First-principles data

[r2SCAN meta-GGA] MgSnAsP (space group I2₁2₁2₁, no. 24): E_f = -0.41 eV atom⁻¹
[r2SCAN meta-GGA] Re₂Co₂₁B₆ (space group Fm3̄m, no. 225): bulk elastic modulus = 265 GPa
[r2SCAN meta-GGA] La3Au4In7 (space group C2/m), (112) surface: r2SCAN E_ads(NH₃, molecular) = -1.04 eV
[r2SCAN meta-GGA] PrTh₄N₅ (space group I4/m, no. 87): V/N = 17.3 Å³ per atom
[r2SCAN meta-GGA] ordered Zr₀.₅Ti₁.₅Ge (112) (space group I4mm, no. 107): surface energy per unit area = 1.69 J m-2
[r2SCAN meta-GGA] CrB-type ZrSi, dilute Ti dopant: solution energy of Ti = -1.31 eV, titanium solution energy E_sol at saturation = 0.27 eV, volume change per Ti solute atom = -5.1 Å3
[r²SCAN+rVV10] Cs4TlBi3 (space group Pmm2): E_f = -0.46 eV atom⁻¹
[r²SCAN+rVV10] BiGa3Te2 (space group I4/mmm): modulus of elasticity in shear = 30 GPa, Young's modulus (Y) = 75 GPa